When a phosphorus interstitial in 4H-SiC (4H polytype, charge state +3) is calculated with HSE06 (partly with r2SCAN force constants) + T-matrix (remark: not checked against measurements; the defect's scattering is probably a little low; a charged defect's resonance can depend on the cell's size; from a small supercell, whose images affect the defect strongly), the lowest frequency of resonant phonon scattering, identified from phase shifts, sharp or broad is 7.6 THz. We ran r2SCAN + T-matrix on molybdenum substituting for boron in zinc-blende BP (+1 charge state with 2 unpaired e⁻) (remark: not checked against measurements; leaves out scattering by the defect's spin or reorientation) and found that its lowest frequency of resonant phonon scattering, identified from phase shifts, sharp or broad is 3.3 THz.